According to DD-RSH-CAM, interstitial chlorine (Clᵢ) in beta-molybdenum disilicide has a nearest-neighbour Cl–Si distance, charge state +1 of 2.13 Å and a nearest-neighbour Cl–Si distance, charge state -1 of 2.07 Å.
At the r2SCAN meta-GGA level, interstitial chlorine (Clᵢ) in diamond cubic silicon (space group Fd-3m) shows a nearest-neighbour Cl–Si distance, charge state +1 of 2.11 Å.